DFT results

tetragonal Fe₆RhPt (space group P4/mmm) by r2SCAN + spin-orbit coupling => local orbital moment on Pt for spin quantisation along the c axis 0.129 Bohr magnetons, orbital moment of Rh for a-axis magnetisation 0.053 Bohr magnetons, orbital moment of Pt for a-axis magnetisation 0.126 Bohr magnetons
tetragonal Rh₈Zn (space group I4/mmm) by r²SCAN => spin wave stiffness D 430 meV Å², A_exch 5.1 pJ/m
NbO2I (space group Pnma), electrons by r2SCAN + spin-orbit coupling (remark: The undoped crystal's own electrons and holes change the coefficient by 10 μV/K or more up to 10¹⁸ per cm³ at 900 K, and the second set's often at heavier doping and lower temperature too. Those values hang on the gap, and on giving electrons and holes the same relaxation time. r2SCAN usually makes a gap too narrow. HSE06 gives these bands a gap of 1.67 eV) => (S²σ/τ)_max at T = 300 K 14 ×10¹⁰ W/(m K² s), (S²σ/τ)_max at T = 600 K 35 ×10¹⁰ W/(m K² s), (S²σ/τ)_max at T = 900 K 55 ×10¹⁰ W/(m K² s)
La6Rh3Au (space group P21/m), 197Au Mössbauer spectrum by r²SCAN => QS(Au) -1.25 mm/s, zz component of the Au electric-field-gradient tensor in its principal axis system -11.2 ×10²¹ V/m², asymmetry parameter η of the Au EFG tensor 0.53
CsPoF6 (space group R-3m) by HSE => calculated VBM–CBM gap 1.61 eV
Fe2CoIr5 (space group I4/mmm) by r²SCAN => asymmetry parameter η of the Fe EFG tensor 0.09
triclinic C₈H₁₈N₁₀S₂ (space group P-1) by r2SCAN+rVV10 shifted to the HSE06 gap => constringence 15
monoclinic Sr₃CrTi₂O₉ (space group C2/m) by r2SCAN + spin-orbit coupling => MAE density 0.0064 MJ/m³, magnetic anisotropy energy (MAE) 0.0070 meV per magnetic atom
pyrite-type RuTe₂, Te vacancy by DD-RSH-CAM => (2+/+) thermodynamic transition level above the valence band edge 0.20 eV, (2+/+) thermodynamic transition level below the conduction band edge 0.39 eV, (+/0) thermodynamic transition level above the valence band edge 0.42 eV, (+/0) thermodynamic transition level below the conduction band edge 0.16 eV
monoclinic InSn (space group P2₁/m) by r²SCAN => E above hull 76 meV atom⁻¹
monoclinic La₂Si (space group C2/m) by r²SCAN => zz component of the Si electric-field-gradient tensor in its principal axis system 2.59 ×10²¹ V/m², asymmetry parameter η of the Si EFG tensor 0.64
monoclinic La₂Ti₂SiO₉ (space group C2/m), Nb at the Ti position, Wyckoff position 4i (0.42, 0, 0.55), at the chemical potential limit that most favours the defect by r2SCAN with HSE06 band edges (remark: further charges may be stable) => ΔEf(q = +1) with the Fermi energy at the VBM -3.82 eV